With transition-state theory on RPBE with r2SCAN+rVV10's prefactor, we obtain for a single In adatom on the Cu(111) surface (remark: the same calculation in r2SCAN+rVV10 missed its lab check on barriers; only a scale, as the barrier is under 3 kT) a per-path rate constant for hopping in the lowest-barrier direction at 25 °C of 3.6e+11 s⁻¹, a per-path rate constant for hopping in the lowest-barrier direction at 100 °C of 4.3e+11 s⁻¹, a per-path rate constant for hopping in the lowest-barrier direction at 250 °C of 5.1e+11 s⁻¹ and a per-path rate constant for hopping in the lowest-barrier direction at 400 °C of 5.7e+11 s⁻¹.